ZrTiNi2Ge2 [R3m] by PET-OMat-S (machine-learned potential) -> cell volume per atom 16 Å^3/atom